Simulation summary

formula  case  theory  result
SiCl4 adsorbed on Ni/Si-terminated NiSi(111) precovered with 1.9 (EtCp) per nm²  1.54 nm² cell  rev-vdW-DF2  r(Cl–Si) within the adsorbate 2.04 Å
SiHCl3 on Si-terminated PtSi(011) (cell axes b < a < c) pre-covered with 6.3 Cl/nm²  1.58 nm² cell  rev-vdW-DF2  r(Cl–Si) within the adsorbate 2.05 Å; r(Si–H) within the adsorbate 1.48 Å